DFT results

We ran r²SCAN+rVV10 on a short-circuited metal/insulator/metal stack of monoclinic P21/c HfO₂(001) with O-terminated RuO₂(100) contacts on both sides (8 cation planes thick, clamped to the polar phase's lattice, twofold axis a along the polar phase's long axis, rutile RuO2 strained to fit the film, single domain, at the wider of its two interfaces) (remark: not checked against measurements; an electrode reconstructed; an interface reacted; the film reconstructed here) and found that its areal density of contacts from the film's Hf to the electrode's Ru is 14.0 per nm², its shortest length of contacts from the film's Hf to the electrode's Ru is 2.78 Å and its mean length of contacts from the film's Hf to the electrode's Ru is 3.34 Å.